DFT results

La<sub>4</sub>RhO<sub>7</sub> (space group C2/m, No. 12)
functional: r²SCAN
average frequency weighted by the La partial VDOS: 136 cm⁻¹
average frequency weighted by the Rh partial VDOS: 189 cm⁻¹
average frequency weighted by the O partial VDOS: 350 cm⁻¹

scandium aluminate (space group P2<sub>1</sub>/m, No. 11), at a temperature of 600 K
functional: r²SCAN
phonon frequency below which 50% of the heat is carried for a grain size of 100 nm: 141 cm⁻¹
phonon frequency below which 90% of the heat is carried for a grain size of 100 nm: 406 cm⁻¹

Bi3O4Br (space group Pnna)
functional: r²SCAN
Fröhlich polaron constant α of conduction electrons: 1.99
conduction-band polaron binding energy: 68 meV
electron-polaron mass m<sub>pol</sub>: 0.53 mₑ
hole Fröhlich coupling constant: 8.31
effective longitudinal optical phonon frequency: 33 meV

Zn<sub>2</sub>Sc<sub>2</sub>O<sub>5</sub> (space group R3m, No. 160)
functional: r²SCAN
frequency of the most intense IR-active phonon: 260 cm⁻¹
highest infrared intensity among the vibrational modes: 2704 km/mol
IR intensity summed over all modes: 7396 km/mol
highest polar LO phonon frequency: 779 cm⁻¹

Ca4V2O9 (space group P-3c1), holes
functional: HSE06 + SOC
remark: The holes are so heavy that they may hop rather than move in bands, which the calculation assumes
(PF/τ)_max (300 K): 5.8 ×10¹⁰ W/(m K² s)
(PF/τ)_max (600 K): 5.7 ×10¹⁰ W/(m K² s)
(PF/τ)_max (900 K): 5.7 ×10¹⁰ W/(m K² s)

ordered Mg<sub>2</sub>Sn<sub>0.5</sub>Ge<sub>0.5</sub> (space group R-3m, No. 166), at a temperature of 300 K
functional: r²SCAN
a-axis lattice thermal conductivity of a single 100 nm grain: 4.3 W m⁻¹ K⁻¹
intragrain lattice thermal conductivity along b for a grain size of 100 nm: 4.3 W m⁻¹ K⁻¹
κ<sub>L</sub> ∥ c (within one 100 nm grain): 3.5 W m⁻¹ K⁻¹

CaCuTeF (space group P4/nmm, No. 129)
functional: r²SCAN
remark: without LO-TO splitting
highest phonon wavenumber at q = 0 (without LO–TO splitting): 290 cm⁻¹

SrAs<sub>2</sub>O<sub>6</sub> (space group P-31m, No. 162), at a temperature of 600 K
functional: r²SCAN
upper cut-off frequency enclosing 50% of the integrated spectral thermal conductivity κ(ω): 96 cm⁻¹
upper cut-off frequency enclosing 90% of the integrated spectral thermal conductivity κ(ω): 367 cm⁻¹

AgCu<sub>3</sub>In<sub>4</sub>Te<sub>8</sub> (space group P1, No. 1)
functional: HSE06 + SOC
intrinsic electron or hole concentration at 600 K: 5.6e+15 cm⁻³
intrinsic electron or hole concentration at 900 K: 1.4e+17 cm⁻³

zircon-type europium vanadate
functional: r²SCAN
specific heat c<sub>v</sub> at 298 K: 0.422 J g⁻¹ K⁻¹

K2LiTiAs2 (space group Ibam), at 600 K
functional: r2SCAN+rVV10
median phonon group velocity (heat-carrying modes, κ<sub>max</sub> direction): 1.8 km s⁻¹
median τ<sub>ph</sub> (heat carriers, highest-κ direction): 4.5 ps

BaGd<sub>2</sub>ZnO<sub>5</sub> (space group Pnma, No. 62)
functional: r²SCAN
average frequency weighted by the Ba partial VDOS: 93 cm⁻¹
average frequency weighted by the Gd partial VDOS: 145 cm⁻¹
average frequency weighted by the Zn partial VDOS: 193 cm⁻¹
average frequency weighted by the O partial VDOS: 359 cm⁻¹

CuZn<sub>2</sub>AlS<sub>4</sub> (space group I-42m, No. 121)
functional: r²SCAN
remark: signs depend on the cell's orientation
electronic contribution to the Pockels coefficient r<sub>41</sub>: 0.30 pm/V
electronic contribution to the Pockels coefficient r<sub>63</sub>: 0.30 pm/V

Cr<sub>4</sub>SnS<sub>8</sub> (space group F-43m, No. 216)
functional: r²SCAN
net magnetization: 0.0 Bohr magnetons per atom

orthorhombic ruthenium diboride
functional: r²SCAN
superconducting transition temperature for μ* = 0.10: 1.2 K
superconducting transition temperature for μ* = 0.16: 0.16 K

NaSnP (space group P63mc), at 600 K
functional: r2SCAN+rVV10
median phonon group velocity (heat-carrying modes, minimum-κ direction): 1.3 km s⁻¹
median lifetime of phonons carrying heat along the worst-conducting direction: 5.6 ps

BaBiO(BO<sub>3</sub>) (space group C2/m, No. 12)
functional: r²SCAN
rms displacement of B along the a axis at 298 K: 0.108 angstrom
b-axis RMS displacement of B at 298 K: 0.084 angstrom
rms thermal displacement of B atoms parallel to c at 298 K: 0.096 angstrom
rms displacement of O along the a axis at 298 K: 0.132 angstrom
b-axis RMS displacement of O at 298 K: 0.100 angstrom
rms thermal displacement of O atoms parallel to c at 298 K: 0.115 angstrom

ordered Mg<sub>0.25</sub>Cd<sub>0.5</sub>Zn<sub>0.25</sub>Se (space group I-4, No. 82)
functional: r2SCAN+rVV10
Zn–Se nearest-neighbor distance: 2.45 angstrom
Mg–Se nearest-neighbor distance: 2.56 angstrom
Cd–Se nearest-neighbor distance: 2.64 angstrom

CeSe2Br2 (space group C2/m)
functional: r2SCAN+rVV10
mean force-constant self-term for Ce: 161 N/m
mean force-constant self-term for Se: 115 N/m
mean force-constant self-term for Br: 59 N/m

ordered SnSe<sub>0.5</sub>S<sub>1.5</sub> (space group Cm, No. 8), at a temperature of 600 K
functional: r2SCAN+rVV10
upper cut-off frequency enclosing 50% of the integrated spectral thermal conductivity κ(ω): 48 cm⁻¹
upper cut-off frequency enclosing 90% of the integrated spectral thermal conductivity κ(ω): 113 cm⁻¹

SrCu<sub>2</sub>Si<sub>2</sub> (space group I4/mmm, No. 139)
functional: r²SCAN
relative increase in electrical resistivity with temperature at room temperature: 0.38 % per K
specific electrical resistance at 77 K: 1.3 μΩ-cm
lowest 8 nm nanowire resistivity among the three axes at room temperature: 18 μΩ-cm
current-weighted carrier mean free path ℓ (300 K): 13 nm
Drude lifetime τ<sub>D</sub> at room temperature: 14 fs
κ<sub>e</sub> (Wiedemann–Franz, 300 K): 73 W m⁻¹ K⁻¹

BiMgVO5 (space group P21/c), holes
functional: HSE06 + SOC
(PF/τ)_max (300 K): 16 ×10¹⁰ W/(m K² s)
(PF/τ)_max (600 K): 21 ×10¹⁰ W/(m K² s)
(PF/τ)_max (900 K): 22 ×10¹⁰ W/(m K² s)

Tl<sub>2</sub>Sr(SeO<sub>4</sub>)<sub>2</sub> (space group R-3m, No. 166), mobile electrons
functional: r2SCAN + SOC
Seebeck coefficient at 900 K and a carrier concentration of 1e+18 cm⁻³: -645 uV/K
Seebeck coefficient at 900 K and a carrier concentration of 1e+19 cm⁻³: -447 uV/K
Seebeck coefficient at 900 K and a carrier concentration of 1e+20 cm⁻³: -257 uV/K
Seebeck coefficient at 900 K and a carrier concentration of 1e+21 cm⁻³: -115 uV/K

Ba<sub>2</sub>SrTeO<sub>6</sub> (space group R-3, No. 148), positive charge carriers (holes)
functional: r2SCAN + SOC
Seebeck coefficient at 600 K and a carrier concentration of 1e+18 cm⁻³: 848 uV/K
Seebeck coefficient at 600 K and a carrier concentration of 1e+19 cm⁻³: 650 uV/K
Seebeck coefficient at 600 K and a carrier concentration of 1e+20 cm⁻³: 452 uV/K
Seebeck coefficient at 600 K and a carrier concentration of 1e+21 cm⁻³: 254 uV/K